formula & symmetry & case & functional & result \\
\hline
orthorhombic silicon diselenide & Ibam, #72 & +0.5% biaxial strain in the (100) plane & r2SCAN+rVV10 & me* 0.68 m_e \\
monoclinic Cl1 In5 S5 & P21/m, #11 & +0.75% biaxial strain in the (001) plane & PET-MAD-S 1.6 (machine-learned potential) & E(ε) − E(0) 0.535 meV per atom; average in-plane stress (tensile positive) 0.465 GPa \\